formula  symmetry  method  lattice constant a [Å]  lattice constant c [Å]  density [g/cm³]  mean distance to the nearest neighbour [Å]  expt.
tetragonal scheelite BiVO$_4$  I4$_1$/a, tetragonal  GGA-PBEsol  5.112  11.57  7.117  1.843  a = 5.147, c = 11.722 Å (tetragonal scheelite type); BiVO4 (pucherite, Pbcn): density = 6.69 g/cm³